HSE06 hybrid DFT gives La_Zr-Sc_Hf in ordered Hf0.5Zr0.5O2 (space group #7) (polar orthorhombic phase, Hf and Zr in alternate (001) planes, charge -1, spin 1/2, about C1 symmetry, nucleus: La with 8 O at 2.30 to 2.93 Å, part of the defect, 2.31 Å from the atom with the most spin) (remark: this charge is never the stable one) a spin-up minus spin-down electron count in the atom's Voronoi cell of 0.032 electrons, a net s-electron spin within the atom's projector augmented-wave sphere of 0.004 electrons, a l = 1 component of the spin population in the atom's PAW sphere of 0.019 electrons, an atomic d spin population ρd (PAW sphere) of 0.008 electrons and an atomic f spin population ρf (PAW sphere) of 0.005 electrons.